Simulation summary

Within r2SCAN (Freysoldt), threefold vacancy beside Nb in HfO2 at Δμ(O) = −3 eV is found to have an adiabatic detrapping energy of the first captured electron of 2.25 eV, a U value of the defect of 0.356 eV and a binding energy Eb of -0.493 eV.